First-principles data

r2SCAN0, of the electrons alone, at long wavelengths gives orthorhombic CsAlO2 (space group Cmce) a birefringence of 0.022 and a refractive index of 1.626.
Boltzmann equation in r2SCAN gives trigonal CsCu3S2 (space group P-3m1) (temperature: 300) a mean lattice thermal conductivity at 300 K by the Boltzmann equation in r2SCAN of 1.42 W/(m K), a lattice thermal conductivity in its worst direction at 300 K by the Boltzmann equation in r2SCAN of 1.13 W/(m K), a ratio of the best direction's lattice thermal conductivity to the worst's at 300 K by the Boltzmann equation in r2SCAN of 1.39, a mean width of the phonons, as a share of their frequency, at 300 K by the Boltzmann equation in r2SCAN of 4.43 % and a share of the lattice thermal conductivity that is tunnelling between modes at 300 K by the Boltzmann equation in r2SCAN of 10.55 %.
Boltzmann equation in the hybrid HSE06 predicts that orthorhombic ThOs2P2 (space group Pnma) (temperature: 300) has a mean lattice thermal conductivity at 300 K by the Boltzmann equation in HSE06 of 12.74 W/(m K), a lattice thermal conductivity in its worst direction at 300 K by the Boltzmann equation in HSE06 of 11.10 W/(m K), a ratio of the best direction's lattice thermal conductivity to the worst's at 300 K by the Boltzmann equation in HSE06 of 1.37, a mean width of the phonons, as a share of their frequency, at 300 K by the Boltzmann equation in HSE06 of 0.57 % and a share of the lattice thermal conductivity that is tunnelling between modes at 300 K by the Boltzmann equation in HSE06 of 1.12 %.
r2SCAN+U predicts that triclinic CrTi2V2O8 (space group P1) (remark: the magnetic order is undecided) has a net moment of 0.15 μB/atom.
r2SCAN predicts that LiCu2Ge (space group Fm-3m) has a spin polarisation of the current, negative for the minority spin of 0.00 %, a lowest plasma frequency of any direction of 7.78 eV, a highest plasma frequency of any direction of 7.78 eV, a resistivity times mean free path of 9.3 10⁻¹⁶ Ω m², a resistivity times mean free path, along the best axis of 9.3 10⁻¹⁶ Ω m² and a resistivity times mean free path, along the worst axis of 9.3 10⁻¹⁶ Ω m².
Boltzmann transport at a constant relaxation time (r2SCAN's bands fitted to HSE06's, with spin-orbit coupling) predicts that monoclinic Li3Ti5Co3Ni2Ge5 (space group C2) has a conductivity mass with 10²¹ holes per cm³ at 600 K of 2.48 mₑ, a Seebeck coefficient with 10²¹ holes per cm³ at 600 K from the bands alone of 235 μV/K, a ratio of the best axis's peak power factor with electrons at 600 K to the worst axis's at that doping of 3.5, a ratio of the best axis's peak power factor with holes at 600 K to the worst axis's at that doping of 1.3, a complexity factor with 10²¹ electrons per cm³ at 600 K of 1.2 and a complexity factor with 10²¹ holes per cm³ at 600 K of 4.2.
HSE06 predicts that stannite Ag2ZnSnS4 has a calculated least direct gap of 1.40 eV, a density of 4.72 g/cm³ and an energy above competing phases of 19 meV/atom. In experiments on Ag2ZnSnS4 (pirquitasite, I-4), the density is 4.822 g/cm³ (calculated from X-ray cell, X-ray diffraction).
r2SCAN gives B1 ZnO an energy of formation of -1.52 eV/atom. In the lab, ZnO (hexagonal, P63mc) shows a formation enthalpy of -350.5 kJ/mol (298 K).
r2SCAN+rVV10 predicts that WTe2 (space group R-3m) has a density of 9.32 g/cm³, an energy above competing phases of 37 meV/atom and a cohesive energy of 4.55 eV/atom. Experimentally, WTe2 (Pmn21) has a density of 9.43 g/cm³.
r2SCAN predicts that tetragonal LiMgHf (space group P4/nmm) has a root-mean-square Fermi velocity of 5.06 10⁵ m/s, a plasma frequency along a of 3.99 eV, a plasma frequency along b of 3.99 eV and a plasma frequency along c of 2.58 eV.
r2SCAN gives tetragonal Mg30CdZnO32 (space group P4/mmm) a lattice thermal conductivity along a at 300 K by the Boltzmann equation in r2SCAN of 21.61 W/(m K), a lattice thermal conductivity along b at 300 K by the Boltzmann equation in r2SCAN of 21.61 W/(m K), a lattice thermal conductivity along c at 300 K by the Boltzmann equation in r2SCAN of 20.42 W/(m K), a free path beyond which half of the heat is carried at 300 K by the Boltzmann equation in r2SCAN of 323.9 nm, a mean lattice thermal conductivity with one isotope of each element at 300 K by the Boltzmann equation in r2SCAN of 22.12 W/(m K) and a share of the heat-carrying phonons' scattering that is by four-phonon collisions at 300 K by the Boltzmann equation in r2SCAN of 3.6 %.
HSE06 predicts that tetragonal Li3La2BiTe2O12 (space group I4_122) has a calculated least direct gap of 4.67 eV.
r2SCAN gives a (11-20)-oriented surface of hexagonal WH2 (space group P6_3mc) a surface energy of 0.77 J/m2.
r2SCAN+rVV10 predicts that rhombohedral BiScO3 (space group R3c) has a bulk modulus of 101 GPa.
r2SCANh gives tetragonal Ca3HgTi4O12 (space group P4_22_12) a calculated band gap of 3.19 eV.
r2SCAN gives monoclinic Ti3Po2O10 (space group C2/c) an energy of formation of -2.42 eV/atom.